First-principles data

When Br trapped at a vacancy of Ta in TaC [Fm-3m] (Br next to 5 Ta and 9 C, host C displaced off the lattice sites) is calculated with r²SCAN+rVV10 on rescaled r²SCAN geometries (remark: not checked against measurements; the small cell strains the interstitial, raising its energy), the vacancy trapping energy of interstitial bromine neglecting zero-point energy (positive when trapping is favorable) is 5.03 eV and the Eb(Br–vacancy) for interstitial Br (positive = bound, incl. r²SCAN ZPE) is 5.04 eV.
We ran r²SCAN+rVV10 on rescaled r²SCAN geometries on one Br atom captured by the N monovacancy in tungsten mononitride (WN) [Pm-3m] (Br adjacent to 4 W and 8 N) (remark: not checked against measurements; the lowest interstitial has a host atom off its site, which may take a high barrier to reach; in the undisturbed crystal it would dissolve less, bind to vacancies much more strongly and perhaps move faster; the small cell strains the interstitial, raising its energy; the small cell strains the trapped impurity, raising its energy) and found that its vacancy trapping energy of interstitial bromine neglecting zero-point energy (positive when trapping is favorable) is 2.97 eV and its Eb(Br–vacancy) for interstitial Br (positive = bound, incl. r²SCAN ZPE) is 2.97 eV.
When one Br atom captured by the Si monovacancy in vanadium disilicide (VSi2) [P6_222] (Br adjacent to 5 V and 9 Si) is calculated with PBEsol on rescaled r²SCAN geometries (remark: not checked against measurements; the lowest interstitial has a host atom off its site, which may take a high barrier to reach; in the undisturbed crystal it would dissolve less, bind to vacancies much more strongly and perhaps move faster), the vacancy trapping energy of interstitial bromine neglecting zero-point energy (positive when trapping is favorable) is 6.93 eV and the Eb(Br–vacancy) for interstitial Br (positive = bound, incl. r²SCAN ZPE) is 6.93 eV.
We ran RPBE on rescaled r²SCAN geometries on Br bound to a monovacancy in aluminium (Al) [Fm-3m] (bromine with 12 Al in its first coordination shell) (remark: not checked against measurements; the small cell strains the interstitial, raising its energy) and found that its vacancy trapping energy of interstitial bromine neglecting zero-point energy (positive when trapping is favorable) is 2.95 eV and its Eb(Br–vacancy) for interstitial Br (positive = bound, incl. r²SCAN ZPE) is 2.97 eV.
When one Br atom captured by the Si monovacancy in nickel monosilicide (NiSi) [Pnma] (Br adjacent to 6 Ni and 2 Si) is calculated with DFT-r2SCAN (remark: not checked against measurements; the small cell strains the interstitial, raising its energy), the vacancy trapping energy of interstitial bromine neglecting zero-point energy (positive when trapping is favorable) is 3.99 eV and the interstitial Br–vacancy binding energy including zero-point energy (positive = attractive) is 3.99 eV.